First-principles data

1. cubic nickel disilicide [Fm-3m], V_Si–H complex: RPBE on rescaled r2SCAN geometries (remark: not checked against measurements) log₁₀(N$_{vac}$/N$_{host}$) for a trapped H fraction of 0.5 at T = 100 °C -16.4, log₁₀(N$_{vac}$/N$_{host}$) for a trapped H fraction of 0.5 at T = 400 °C -9.1, log₁₀(N$_{vac}$/N$_{host}$) for a trapped H fraction of 0.5 at T = 800 °C -5.7